Simulation summary

clean GaAs(110) slab, surface As atom (bonded to 3 Ga, and to Zr of the adsorbate; 0.1 Å below the adsorbate-free surface's top heavy atom) beside intact adsorbed ZrCp(NMe2)3, coverage 0.74 per nm²
functional: HSE06 ΔSCF on r2SCAN+rVV10 geometries
remark: its lab check passed, but had no case like this; its calibration, in a metal, may not carry over
As 3d5/2 binding energy (referenced to the vacuum level of the adsorbate-free surface, calibrated to one measured line): 45.38 eV